DFT results

A two-dimensional crystal of Bi<sub>2</sub>InSbTe<sub>6</sub> (Pm) (1 layer) was studied in PBE+D3(BJ) (remark: doubtful), where its conduction band minimum below the vacuum level equals 4.83 eV. The (100) surface plane of O<sub>2</sub>Zr (P4<sub>2</sub>/nmc) (7.2 Å film) was studied in vdW-DF-cx, where its calculated minimum vertical band gap equals 3.497 eV. When O2Zr (tetragonal, P42/nmc) is measured, the smallest direct gap is 5.87 eV (film, nanostructure, 5 nm layers in Al2O3 nanolaminate, Al2O3 absorption subtracted, optical transmission and reflection). NPY<sub>2</sub> (P4/mmm) was studied in WC, where its volume equals 18.4 Å^3/atom. Within DFT (PBEsol), neutral V<sub>Si</sub> (site 1 of 8) in HfNbSi<sub>8</sub>Ti<sub>2</sub> (Pm) (24-atom cell) is found to have a density of states within about 0.4 eV of the Fermi energy of 0.280 states/eV per atom. The (0001) surface plane of C40 Si<sub>2</sub>Ta (6.6 Å film) was studied in SevenNet-l3i5 (machine-learned potential), where its surface energy equals 1.73 J/m2. InAl4GaN6 (Cm) was studied in MACE-MPA-0 (machine-learned potential), where its volume equals 11.6 Å^3/atom. Within DFT (PBEsol), MoSi<sub>4</sub>Ti<sub>2</sub>W (Pmm2) is found to have a density of states within about 0.4 eV of the Fermi energy of 0.448 states/eV per atom. A (001) film of NiSi (about 14 Å thick, with Pt for the outermost Ni) was studied in r2SCAN meta-GGA, where its calculated band-gap energy equals 0.00 eV.